Computed values

* MnI2 (P-3m1): r2SCAN0 Mn spin moment 4.68 μB; vs measured: ordered moment = 4.6 μB (CdI2 type, for Mn, helimagnetic phase)